Simulation summary

RuCuAl2 (P4/mmm)
functional: PET-OMat-S (machine-learned potential)
E_f: -0.52 eV/atom

Ni4BC (I422)
functional: PBEsol
E_f: 0.04 eV/atom

Zr3HfO8 (Amm2)
functional: r2SCAN
E_f: -3.80 eV/atom

LiLa2Ni2 (P4/mbm)
functional: PBE
E_f: -0.24 eV/atom